- SiO<sub>2</sub> (space group Pna2<sub>1</sub>, #33), (100) surface, 5.1 Å thin film: DFT-LDA ionization energy 8.73 eV; vs lab value: SiO2 (amorphous): ionisation energy = 9.4 eV
- MoCoSi (space group F-43m, #216), (110) surface, 7.8 Å thin film: GGA-PBEsol (remark: doubtful: it includes the strain energy of another functional's geometry) surface energy 2.15 J/m2
- ordered InSe<sub>0.5</sub>S<sub>0.5</sub> (space group R3m, #160), 2D slab, 3 monolayers: HSE06@PBE calculated smallest direct gap 1.577 eV
- CuAu-ordered In<sub>0.5</sub>Ga<sub>0.5</sub>Sb, neutral vacant In site (VIn), 32-atom simulation cell: GGA-PBE mean outward shift of the defect site's first shell of neighbours -0.402 Å, largest shift of a host atom 0.432 Å